Calculated properties

Fe4Pt3Ni5 [Amm2] | r²SCAN | mean density of states in a window of roughly ±0.4 eV centred on E<sub>F</sub>: 0.706 states/eV per atom | DOS spin polarization near E<sub>F</sub>: -63.14 % | maximum local spin moment: 3.304 Bohr magnetons
Lu<sub>4</sub>Zr<sub>3</sub>O<sub>12</sub> [P-1], neutral vacant O site (site 6 of 6), 38-atom supercell, referenced to the pure elements | HSE06 | E<sub>form</sub>: 6.57 eV